First-principles data

Crystal; Case; Method; Remark; Result
trimethyl(pyrrolidino)silane adsorbed on bare Co(0001); coverage 0.68 per nm², intact; r2SCAN+rVV10; at best metastable, as a reacted form is lower in r2SCAN+rVV10; "Q_Bader(adsorbate), net 0.00 e; work function change upon adsorption -1.13 eV; absolute Hirshfeld spin moment of the adsorbate 0.06 Bohr magnetons"
low-density amorphous InGaZnO4 (5.53 g/cm³); "O atom (bonded to 1 In and 2 Ga; 3.95 Å from the defect) at interstitial H (charge -1; as a hydroxyl; nearest metals Ga at 2.4 Å, Zn at 2.5 Å, Zn at 2.5 Å, Zn at 2.9 Å and Ga at 3.1 Å)"; HSE06 on r2SCAN geometries; "such values missed their lab check; a learned potential made the glass; it may ionize in a larger cell; metals trap two of the electrons, and in HSE06 such forms are almost never as stable as charge +1; includes a lasting rearrangement of the glass"; nuclear quadrupole coupling constant C_Q of ¹⁷O 4.26 MHz
wurtzite ZnO doped with 8.33% Be on the cation sites; film orientation (0001), -1% biaxial strain, Zn44Be4O48 simulation cell, one quasi-random structure; r2SCAN+rVV10; this method missed its lab check; "ε_∞,⊥ 4.16; high-frequency dielectric constant parallel to the c axis 4.28"
a-In-Zn-O (cation ratio In:Zn = 2:1); "O atom (bonded to 2 In and 1 Zn; 3.46 Å from the defect) at interstitial H (charge -1; as a hydroxyl; nearest metals In at 2.3 Å, Zn at 2.3 Å, In at 2.4 Å, In at 2.5 Å and In at 2.9 Å)"; HSE06 on r2SCAN geometries; "such values missed their lab check; a learned potential made the glass; it may ionize in a larger cell; metals trap two of the electrons, and in HSE06 such forms are almost never as stable as charge +1; includes a lasting rearrangement of the glass"; nuclear quadrupole coupling constant C_Q of ¹⁷O 2.83 MHz
an isolated pair of neutral Se and Hg atoms; lowest electronic state found, relative to the separate atoms; scalar-relativistic LDA; not checked against measurements; "interatomic potential energy U(r) at r = 1.4 Å 34.20 eV; interatomic potential energy U(r) at r = 1.5 Å 21.10 eV; interatomic potential energy U(r) at r = 1.6 Å 12.61 eV; interatomic potential energy U(r) at r = 1.8 Å 3.613 eV; interatomic potential energy U(r) at r = 2 Å 0.092 eV; interatomic potential energy U(r) at r = 2.2 Å -1.015 eV"
clean strained-Si (001) surface (2×1, +1.5% in-plane strain); reaction GeH4(g) → GeH3* + H* (dissociative adsorption) at the two atoms of one dimer (bare Si and bare Si), slab model with a 2.44 nm² lateral cell; r2SCAN+rVV10; this method missed its lab check on barriers; "activation barrier relative to the adsorbed state 0.31 eV; apparent activation energy (TS relative to the separated reactants) -0.17 eV; barrier for the reverse reaction 2.23 eV; E_a,overall (largest energy increase from any state to a later one) 0.31 eV"
MoO2F2 + N2H4 → MoO(NH2NH)(OH)F2 (addition, gas phase); -; ωB97M-V//ωB97X-D3(BJ); not checked against measurements; activation enthalpy at 298 K relative to the separated reactants on the singlet surface 55.6 kJ mol⁻¹
Mn at the Σ5 (310)[001] symmetric tilt grain boundary in bcc Mo; substituting for Mo, 6.37 solute atoms per nm²; DFT (PBEsol); the functionals differ on the solute's moment; magnetic moment of the Mn solute 1.83 Bohr magnetons
gaseous CoCl2Br⁺; quartet, rearranged, cation of: bromodichlorocobalt; ωB97X-D3(BJ); -; "harmonic wavenumber of normal mode 1 of 6 in order of increasing frequency 45 cm^-1; harmonic wavenumber of normal mode 2 of 6 in order of increasing frequency 69 cm^-1; harmonic wavenumber of normal mode 3 of 6 in order of increasing frequency 108 cm^-1; harmonic wavenumber of normal mode 4 of 6 in order of increasing frequency 197 cm^-1; harmonic wavenumber of normal mode 5 of 6 in order of increasing frequency 452 cm^-1; harmonic wavenumber of normal mode 6 of 6 in order of increasing frequency 497 cm^-1"
densified vitreous SiO2; one CO molecule, transition state with closest guest–host pair C···O at 2.32 Å, in one cell's bottleneck, bounded by a ring of 9 Si plus 9 O and centred 2.03 Å from the nearest atom of the glass without the guest; r2SCAN+rVV10; the glass is a bond-switching model; "highest harmonic frequency of the guest (host atoms fixed) 2130 cm^-1; 2nd highest harmonic frequency of the guest (host atoms fixed) 400 cm^-1; rigid-host harmonic frequency ω of guest mode 3 (in descending order of frequency) 280 cm^-1; rigid-host harmonic frequency ω of guest mode 4 (in descending order of frequency) 210 cm^-1; rigid-host harmonic frequency ω of guest mode 5 (in descending order of frequency) 150 cm^-1"
wet-etch step in which aqueous F⁻ breaks the Si-C bond of the SiC or SiCO model cluster Si(OH)3-CH2SiH3; 1 further explicit water, etchant at 1 mol/L, associative path; ωB97M-V/SMD//B3LYP-D4; "this method missed its lab check; with so few waters the separated reactants lie too high, so the etchant seems too reactive"; "ΔG_RC relative to isolated reactants (T = 25 °C) -11.3 kJ mol⁻¹; G(TS1) − G(separated reactants) for Si–F formation at 25 °C 10.6 kJ mol⁻¹; free energy of the adduct intermediate relative to the isolated reactants at 25 °C 1.2 kJ mol⁻¹; Gibbs free energy of TS2 (Si–C bond cleavage with H transfer) relative to the separated reactants at 25 °C 92.2 kJ mol⁻¹; ΔG of the product complex vs. separated reactants (25 °C) -81.0 kJ mol⁻¹"
the reaction AlH3I* + Cu* → AlH2I* + CuH* on Cu(111); -; r2SCAN+rVV10//rev-vdW-DF2; "this method puts whole depositions too far uphill; a bond is so stretched that an adsorbate may be little more than its pieces"; energy change of the surface reaction, each species adsorbed on its own -0.04 eV
gas-phase dissociation Ta(vinyl)F4 → TaF4 + C2H3; -; PBE0-D3(BJ)//ωB97X-D3(BJ); not checked against measurements; ΔE_diss(0 K) 3.32 eV
electron-induced loss of a singly charged fluorine cation from gas-phase InOF leaving neutral InO and 2 free electrons; -; ωB97M-V//ωB97X-D3(BJ); not checked against measurements; 0 K thermochemical limit for the reaction 21.31 eV
gas-phase reaction WF6 + Si(NH2)(OSiH3)3 → W(NHSi(OSiH3)3)F5 + HF; "second reactant: a molecular model of an amino group on oxide; surface modeled: silicon oxynitride"; ωB97M-V//ωB97X-D3(BJ); not checked against measurements; "298 K reaction enthalpy 40.0 kJ mol⁻¹; ΔG_r at 1 bar and 100 °C 53.3 kJ mol⁻¹; ΔG_r at 1 bar and 200 °C 57.7 kJ mol⁻¹; ΔG_r at 1 bar and 300 °C 62.2 kJ mol⁻¹; ΔG_r at 1 bar and 400 °C 66.7 kJ mol⁻¹"
slab model of the orthorhombic Pca21 HfO2 (001) surface (free-standing, 6 cation layers); c as the polar axis, uptake of 1 H2O per surface plus transfer of 1 H⁺ from the positive to the negative surface, cell area 26 Å²; r2SCAN+rVV10; not checked against measurements; "surface stress σ_s parallel to the 5.01 Å side of the cell (+ tensile, − compressive) 0.81 N/m; surface stress component perpendicular to the 5.01 Å axis (positive in tension) -0.43 N/m; magnitude of the shear component of the surface stress along the 5.01 Å axis 2.37 N/m"
bare monoclinic ZrO2(-111); F atom (bonded to 3 Zr of the surface) of reacted F2 (split into 2 × F (on Zr)), coverage 0.75 per nm²; PBEsol ΔSCF on r2SCAN+rVV10 geometries; "not checked against measurements; other products may be lower"; F 1s XPS chemical shift referenced to the F-bonded F atom of gas-phase F2 -6.54 eV
substrate-free film of 10 cation layers cut parallel to (11-20) from a wurtzite-type AlN crystal (P63mc); 1 NH3 adsorbed on each surface per 27 Å² cell; r2SCAN+rVV10; "not checked against measurements; sensitive to the arrangement of H"; "vacuum-level difference ΔE_vac between the two sides (absolute value) 0.00 eV; shift in bulk-based ionization potential from the bare-slab value (averaged over both surfaces) -0.28 eV"
MoI4 surface species on tetragonal MoSi2(110) with Mo and Si in the outermost layer; -; rev-vdW-DF2; -; "ZPE change on adsorption 0.02 eV; adsorbate net charge from Bader charge analysis -0.80 e; adsorption-induced work function change at a coverage of one adsorbate per 1.25 nm² 0.21 eV; wavenumber of the stiffest harmonic adsorbate mode 213 cm^-1"
SiN(a) → N(a) + Si(a) on the NiSi2(111) surface terminated by Si; -; rev-vdW-DF2; "this method missed its lab check; the surface itself rearranges"; activation energy from the adsorbed reactant 1.08 eV
Al/F co-substituted rutile TiO2 (1 Ti-site Al and 1 O-site F per 8 f.u.); lowest-energy configuration found, (101) film coherently strained to MoO2, space group P1; r2SCAN+rVV10; "not checked against measurements; for one orientation of the dopants"; "O character of the VBM 0.93; Ti character of the VBM 0.06; normalised weight w_Ti at the conduction band edge 0.93; normalised weight w_O at the conduction band edge 0.07"
gaseous WHF3; -; PBE0-D3(BJ); -; "r(W-H) between the central atom and the ligand 1.665 Å; r(W-F) between the central atom and the ligand 1.855 Å; intrinsic atomic orbital (IAO) charge of the central W atom 1.57 e; Q_Bader of the central W 2.24 e"
gaseous BMe2(SMe); name: (methanethiolato)dimethylborane; ωB97M-V without VV10//ωB97X-D3(BJ); -; magnitude of the dipole moment 1.42 D
Σ11 (441)/(-2-25)[1-10] asymmetric tilt grain boundary in rock-salt MgO; -; hybrid DFT (HSE06); not checked against measurements; grain boundary formation energy 2.591 J m⁻²